First-principles data

Crystal	Case	Method	Remark	Enthalpy at 298 K relative to the separated reactants [kJ/mol]
entrance complex for the AlH(CH2)(CH3) + HF abstraction channel of the gas-phase F + AlH(CH3)2 reaction	doublet state	PBE0-D3(BJ)//ωB97X-D3(BJ)	not checked against measurements	-343.2
reactant adduct in the vapor-phase ligand-exchange step IrH(CO)4 + Zn(C2H5)2 → Ir(C2H5)(CO)4 + ZnH(C2H5)	2S+1 = 1	PW6B95-D3(BJ)//ωB97X-D3(BJ)	not checked against measurements	-17.1
intermediate in the gas-phase exchange of ligands between TiBr4 and Ga(CH3)3 to give Ti(CH3)Br3 and Ga(CH3)2Br	singlet, with both the reactant and the product bonds	PW6B95-D3(BJ)//ωB97X-D3(BJ)	not checked against measurements	-8.8
reactant-complex minimum on the gas-phase potential energy surface for the oxidative addition Pt(CH3)2(CO) + Cl2 → Pt(CH3)2Cl2(CO)	2S+1 = 1	PW6B95-D3(BJ)//ωB97X-D3(BJ)	not checked against measurements	-39.9
reactant-side complex (gas-phase protolysis, Ta(CH3)3(NH2)Cl + NH3 → Ta(CH3)3(NH2)2 + HCl)	2S+1 = 1	PBE0-D3(BJ)//ωB97X-D3(BJ)	not checked against measurements	-45.2
the reactant complex of the gas-phase abstraction Ta(CH3O)5 + H → Ta(CH3O)4(HCHO) + H2	doublet	ωB97M-V//ωB97X-D3(BJ)	not checked against measurements	0.5
reactant-side complex (gas-phase protolysis, Al(C2H5)2(NH2) + NH3 → Al(C2H5)(NH2)2 + C2H6)	2S+1 = 1	ωB97M-V//ωB97X-D3(BJ)	not checked against measurements	-83.4
intermediate in the gas-phase protonolysis reaction SiBr(NH2)3 + NH3 → Si(NH2)4 + HBr	singlet state, with the old H-N and the new Si-N as its only reacting bonds	PW6B95-D3(BJ)//ωB97X-D3(BJ)	not checked against measurements	-11.2
reactant complex of the gas-phase ligand exchange Ir(hfac)(CO)2 + BH3 → IrH(CO)2 + BH2OC(CF3)(CHC(CF3)(O))	singlet; hfac: hexafluoroacetylacetonate	ωB97M-V//ωB97X-D3(BJ)	not checked against measurements	-46.5
reactant complex of the gas-phase protolysis Sc(MeCp)3 + HCOOH → Sc(HCOO)(MeCp)2 + MeCpH	singlet; MeCpH: 1-methylcyclopentadiene	r2SCAN-D4//ωB97X-D3(BJ)	not checked against measurements	-71.4
product complex for the gas-phase protonolysis reaction MoH(O)2I + H2 → MoH2(O)2 + HI	2S+1 = 1	ωB97M-V//ωB97X-D3(BJ)	not checked against measurements	88.8
exit-channel complex of the gas-phase protolysis Zr(N(CH3)2)4 + N2H4 ⟶ Zr(N(CH3)2)3(NH2NH) + HN(CH3)2	2S+1 = 1	PW6B95-D3(BJ)//ωB97X-D3(BJ)	not checked against measurements	-85.0
reactant-complex minimum on the gas-phase potential energy surface for the oxidative addition Co(CO)2(NO) + HBr → CoHBr(CO)2(NO)	2S+1 = 1	r2SCAN-D4//ωB97X-D3(BJ)	not checked against measurements; spin-contaminated	-48.2
the product complex of the gas-phase protolysis Nb((CH3)3CN)(N(CH3)2)3 + CH3CH(CH3)OH → Nb(CH3CH(CH3)O)((CH3)3CN)(N(CH3)2)2 + HN(CH3)2	singlet	PBE0-D3(BJ)//ωB97X-D3(BJ)	not checked against measurements	-104.8
the product complex of the gas-phase ligand exchange Hf(N(CH3)2)4 + AlCl3 → Hf(N(CH3)2)3Cl + Al(N(CH3)2)Cl2	singlet	ωB97M-V//ωB97X-D3(BJ)	not checked against measurements	-270.9
reactant complex of the gas-phase oxidative addition Rh(C2H4)2(acac) + PH3 → RhH(C2H4)2(acac)(PH2)	singlet; acac: acetylacetonate	ωB97M-V//ωB97X-D3(BJ)	not checked against measurements	-38.5
the reactant complex of the gas-phase ligand exchange Mo(C2H5)Cl3 + Zn(C2H5)2 → Mo(C2H5)2Cl2 + Zn(C2H5)Cl	triplet	PBE0-D3(BJ)//ωB97X-D3(BJ) (ωB97X-V for some structures)	not checked against measurements	-33.0
product complex of the gas-phase abstraction Ru(EtCp)(dmpd) + F → Ru(cyclo[C(CHCH3)CHCHCHCH])(dmpd) + HF	doublet; dmpd: 2,4-dimethylpentadienyl	r2SCAN-D4//ωB97X-D3(BJ)	not checked against measurements	-246.6
product adduct in the gas-phase ligand-exchange reaction of SiH2Br2 with AlH3 to give SiH3Br and AlH2Br	2S+1 = 1	ωB97M-V//ωB97X-D3(BJ)	not checked against measurements	-111.6
reactant adduct in the vapor-phase ligand-exchange step ReF6 + AlI3 → ReF5I + AlFI2	doublet state	PW6B95-D3(BJ)//ωB97X-D3(BJ)	not checked against measurements; strong spin-orbit coupling is left out	-45.4
product complex of the gas-phase silylation Rh(EtCp)(cod) + SiH4 → Rh(SiH3)(cod) + EtCpH	singlet; EtCpH: 1-ethylcyclopentadiene, cod: 1,5-cyclooctadiene	PBE0-D3(BJ)//ωB97X-D3(BJ)	not checked against measurements	23.9
reactant complex of the gas-phase reaction Mo(CO)5 + Si(OH)3(Si(OH)3) → Mo(Si(OH)3)2(CO)5	singlet; second reactant: a molecular model of an oxygen vacancy, which is an Si-Si bond; surface modeled: silica	r2SCAN-D4//ωB97X-D3(BJ)	not checked against measurements	-100.5
reactant adduct in the vapor-phase ligand-exchange step SiH2(OCH3)2 + AlH3 → SiH3OCH3 + AlH2(CH3O)	2S+1 = 1	PBE0-D3(BJ)//ωB97X-D3(BJ)	not checked against measurements	-92.4
encounter complex of ZrF4 and (CH3)2NNH2 in the gas-phase protolysis yielding Zr(CH3N(CH3)NH)F3 and HF	2S+1 = 1	PW6B95-D3(BJ)//ωB97X-D3(BJ)	not checked against measurements	-105.2